Calculated properties

1. PbGe in F-43m, no. 216, on the lattice of PbSn: PBE (remark: without LO-TO splitting) top zone-centre optical mode 121 cm⁻¹